Simulation summary

With MACE-MPA-0 (machine-learned potential), we obtain for Lu2TaNbO8 (P2) a bulk modulus of 112 GPa.
With PW91, we obtain for a neutral Al vacancy in BaLaAl2Si2 (P6/mmm) (36-atom cell, from the pure elements) (remark: doubtful: it includes the strain energy of another functional's geometry) an energy of formation of 1.5 eV.
Calculations on the (101̄0) surface plane of InN₃Sc₂ (P3̄m1) (slab thickness = 14.0 Å) with rev-vdW-DF2 (remark: doubtful: it includes the strain energy of another functional's geometry) yield a surface energy per unit area of 3.0 J m⁻².
Calculations on a neutral vacant Ga site (Va_Ga) (site 1 of 3) in GaInP₂ (Cm) (36-atom supercell) with r²SCAN (remark: doubtful: the moment doesn't fit the electron count, so bands are partly filled on this k-mesh) yield a theoretical widest band gap in the vicinity of the Fermi level of 0.998 eV and a theoretical ε(lowest unoccupied) − ε(highest occupied) of 0.000 eV. Experiment gives undoped Ga0.5In0.5P (alloy, F-43m) a band gap of 1.98 eV.